DFT results

Formula; System; Method; Remark; Energy of the saddle point relative to the starting site, without zero-point energy [eV]
migration of the S atom deeper into NiSi2 at its Si-terminated (111) surface; 2.0 S atoms/nm², from the lowest-energy site within 2.58 Å below the surface to the lowest-energy site at a depth of 2.58–5.16 Å; rev-vdW-DF2; "not checked against measurements; a host atom moved far off its site; metastable, as a structure with a displaced host atom lies lower; a whole plane shifted sideways, so it may depend on the slab's size; not the effective barrier, as the route passes a lower minimum that would trap the atom"; 0.91
outward O diffusion step at the CoSi(100) surface terminated by Co and Si; adsorbed oxygen at 5.1 atoms per nm² (4 per cell), only the most loosely bound atom below the surface, moving from its most favorable site between 2.15 and 4.3 Å deep to the most favorable one at most 2.15 Å deep; r²SCAN+rVV10 on rescaled rev-vdW-DF2 geometries; "not checked against measurements; the slab may have a lower magnetic state; magnetic, but relaxed without spin; not the effective barrier, as the route passes a lower minimum that would trap the atom"; 1.03
outward diffusion of B at the Sc-terminated ScSi(010) surface; axes c < a < b, 1.7 B atoms/nm², from its most stable site 2.15 to 4.3 Å deep to that up to 2.15 Å deep; rev-vdW-DF2; "not checked against measurements; run without spin, though it may be magnetic; the saddle leads to a state with a displaced host atom; not the effective barrier, as the route passes a lower minimum that would trap the atom"; 1.15
outward diffusion of Cl at the Si-terminated C49-TiSi2(021) surface; axes a < c < b, 1.2 Cl atoms/nm², from its most stable site 2.37 to 4.73 Å deep to that up to 2.37 Å deep; r²SCAN+rVV10 on rescaled rev-vdW-DF2 geometries; "not checked against measurements; the real surface would probably be partly covered by its own adatoms; metastable, as a structure with a displaced host atom lies over 1 eV lower; the saddle leads to a state with a displaced host atom; not the effective barrier, as the route passes a lower minimum that would trap the atom"; 0.77
inward diffusion of O at the Ir(111) surface; the most weakly bound atom of an adsorbed layer of 15.5 O atoms/nm² (9 per cell), with the others left on the surface, from its most stable site up to 2.15 Å deep to that 2.15 to 4.3 Å deep; RPBE on rescaled rev-vdW-DF2 geometries; "not checked against measurements; metastable, as a structure with a displaced host atom lies lower; a lower route may have been missed; the saddle leads to a state with a displaced host atom; not the effective barrier, as the route passes a lower minimum that would trap the atom"; 2.87